| Formula | Case | Method | Remark | Nuclear quadrupole coupling constant C_Q of ⁷¹Ga [MHz] |
|---|---|---|---|---|
| a-InGaZnO4 | Ga atom (bonded to 4 O; 2.93 Å from the defect) at interstitial H (charge +1; as a hydroxyl; nearest metals Zn at 2.4 Å, Zn at 2.5 Å, Zn at 2.5 Å, In at 2.7 Å and Ga at 2.9 Å) | LAK on r2SCAN geometries | such values missed their lab check; a learned potential made the glass | 21.1 |